Simulation summary

Crystal & Case & Theory & Remark & Result \\
\hline
isolated slab with 3 metal-atom layers built from bulk P21/c Hf0.5Zr0.5O2 in the (111) orientation & Hf/Zr alternating plane by plane, after adsorption of 4 H2O per side per 49 Å² cell & one-shot HSE06 on r2SCAN+rVV10 orbitals and geometries & not checked against measurements & total energy referenced to the bulk monoclinic (P21/c) crystal and isolated H2O molecules at T = 0 K -38.0 meV per cation \\
a free-standing (110) film of 8 cation layers cut from tetragonal (P42/nmc) ZrO2 & indexed on a 3.6 × 3.6 × 5.2 Å cell, with 2 H2O taken up on each face per 26 Å² cell & one-shot HSE06 on r2SCAN+rVV10 orbitals and geometries & not checked against measurements & total energy referenced to the bulk monoclinic (P21/c) crystal and isolated H2O molecules at T = 0 K 73.3 meV per cation; relative energy of the parent bulk polymorph, referenced to bulk monoclinic P21/c 96.6 meV per cation \\
t-HfO2 (101) slab in vacuum (P42/nmc, 2 cation layers) & indexed with a = 3.6 Å, b = 3.6 Å, c = 5.2 Å, coverage of 4 H2O per 45 Å² on each surface & one-shot HSE06 on r2SCAN+rVV10 orbitals and geometries & not checked against measurements; it may have no barrier to the lower form; only metastable & total energy referenced to the bulk monoclinic (P21/c) crystal and isolated H2O molecules at T = 0 K 8.0 meV per cation \\